Simulation summary

| Formula | Case | Functional | Remark | Forward activation energy [eV] |
|---|---|---|---|---|
| a Si dangling bond (backed by two N and one O) near the interface of Si2N2O on Si(001) | 3.5 Å into the amorphous Si2N2O from interface 1, total charge 0, reaction: Si-H + HF → Si-F + H2 | r2SCAN+rVV10 | one path at one site in one model; not checked against measurements | 1.42 |